We ran DFT-PBE on SrS2O7 (C2/c) and found that its enthalpy of formation is -1.8 eV/atom.
We ran DFT-r2SCAN on Mg2Rh10H3 (P-3m1) and found that its enthalpy of formation is -0.2 eV/atom.
We ran DFT-r2SCAN on KGdAg4 (F-43m) and found that its enthalpy of formation is 0.0 eV/atom.
We ran DFT-PBE on Mg2RhAg (Fm-3m) and found that its enthalpy of formation is -0.4 eV/atom.
We ran r2SCAN+rVV10 on Cs2KCdCl5 (Pmm2) and found that its enthalpy of formation is -2.0 eV/atom.
When ZnCo4O5 (I-4m2) is calculated with DFT-HSE06, the enthalpy of formation is -1.5 eV/atom.
When NaMgCl3 (R-3) is calculated with DFT-PBE, the enthalpy of formation is -1.9 eV/atom.
When V2SbO6 (P42/mnm) is calculated with r2SCAN+U, the enthalpy of formation is -2.2 eV/atom.
When Gd2Rh3Ga (R-3m) is calculated with DFT-r2SCAN, the enthalpy of formation is -0.9 eV/atom.
We ran r2SCAN+U on Na3Ni2AlO6 (C2) and found that its enthalpy of formation is -1.9 eV/atom.
When Ta2MnSi6 (C222) is calculated with DFT-PBE, the enthalpy of formation is -0.4 eV/atom.
We ran DFT-r2SCAN on SrLuO(BO3) (Pnma) and found that its enthalpy of formation is -3.3 eV/atom.
We ran r2SCAN+D4 on PtI2 (R-3) and found that its enthalpy of formation is -0.1 eV/atom. When PtI2 (phase not stated) is measured, the formation enthalpy is -17 kJ/mol, or -0.0587 eV/atom (298.15 K).
We ran DFT-r2SCAN on Ni5Rh4Pt (I41/a) and found that its enthalpy of formation is 0.0 eV/atom.
When Li2Pt(OH)6 (P312) is calculated with r2SCAN+rVV10, the enthalpy of formation is -1.2 eV/atom.
We ran DFT-r2SCAN on NaEuAs (P-62m) and found that its enthalpy of formation is -1.0 eV/atom.
We ran DFT-r2SCAN on Ti3Sb (P63/mmc) and found that its enthalpy of formation is -0.4 eV/atom.
We ran DFT-r2SCAN on MoP (P-6m2) and found that its enthalpy of formation is -0.7 eV/atom.
We ran r2SCAN+D4 on PtSeI (P2/m) and found that its enthalpy of formation is -0.2 eV/atom.
We ran DFT-PBE on EuP2N4 (Ama2) and found that its enthalpy of formation is -0.8 eV/atom.
We ran r2SCAN+rVV10 on Ba2SbBSe5 (P21/m) and found that its enthalpy of formation is -1.2 eV/atom.
We ran r2SCAN+rVV10 on TiTe2 (R-3m) and found that its enthalpy of formation is -0.8 eV/atom. As measured, TiTe2 (P-3m1) has a formation enthalpy of -50.9 kcal/mol, or -0.736 eV/atom.
We ran DFT-r2SCAN on ScTaFeSi2 (C2/m) and found that its enthalpy of formation is -0.6 eV/atom.
When K3Al2F9 (R3m) is calculated with DFT-r2SCAN, the enthalpy of formation is -3.6 eV/atom.